SnPd6Te2 [P31m, No. 157], Br_{Te} defect, 1 in 12 by r2SCAN → density of states N(E) averaged over approximately EF ± 0.4 eV 0.417 states/eV per atom
Sc2AsTe [P63/mmc, No. 194] by r2SCAN+D3(BJ)-ATM → density of states N(E) averaged over approximately EF ± 0.4 eV 0.455 states/eV per atom
TaTi2Sb [P42/mmc, No. 131], neutral V_{Sb} defect, 32-atom cell by HSE06 → density of states N(E) averaged over approximately EF ± 0.4 eV 1.030 states/eV per atom
CdGeBr4 [C2/m, No. 12] by HSE06 → computed minimum direct band gap 3.592 eV
ordered MoAs0.25P1.75 [P1, No. 1] by HSE06 (remark: doubtful: it includes the strain energy of another functional's geometry) → formation enthalpy -0.57 eV per atom
Al3Fe2Ru [P4/mmm, No. 123] by HSE12s → density of states N(E) averaged over approximately EF ± 0.4 eV 0.285 states/eV per atom, spin polarization near the Fermi level -30.64 %, maximum local spin moment 2.946 μB
ordered Hf0.75Ti0.25SSe [Pm, No. 6], isolated sheet, 2 layers by HSE06+D3 → computed Eg 1.02 eV
Ga3Zr10Sb3 [P-62m, No. 189], neutral V_{Ga} defect, 32-atom cell, from the pure elements by LDA (remark: doubtful: it includes the strain energy of another functional's geometry) → formation enthalpy 4.08 eV